Computed values

| formula | space group | system | functional | result |
|---|---|---|---|---|
| cubic YGaO₃ | Pm3̄m | - | HSE06 | calculated smallest direct gap 5.017 eV |
| tetragonal CaCdMo₂O₈ | I4̄ | at the lattice parameters of SrCaMo₂O₈ | HSE06 | onset of the high-absorption region (α ≥ 10/μm) 5.106 eV; optical reflectivity at a wavelength of 589 nm 12.80 %; optical constant n at 589 nm 2.115; Im(ñ) at 589 nm 0.000; optical constant n at 193 nm 2.064; Im(ñ) at 193 nm 1.169 |